Computed values

When thallium indium disulfide-II is calculated with PBEsol, the energy of formation is -0.54 eV/atom.
When WP6F18 (R-3) is calculated with r2SCAN+rVV10, the energy of formation is -2.53 eV/atom.
We ran r2SCAN on Y2Zn15Ga2 (R-3m) and found that its energy of formation is -0.28 eV/atom.
When Pb2MnUO6 (R3) is calculated with r2SCAN+U, the energy of formation is -2.31 eV/atom.
When RbBaP (P-421m) is calculated with r2SCAN+rVV10, the energy of formation is -0.83 eV/atom.
When Nb3As2Te2 (R-3m) is calculated with optB86b-vdW, the energy of formation is -0.56 eV/atom.
When Zn11SiSb9As (P1) is calculated with r2SCAN, the energy of formation is -0.04 eV/atom.
We ran r2SCAN on TmPd2Sn (Fm-3m) and found that its energy of formation is -0.92 eV/atom.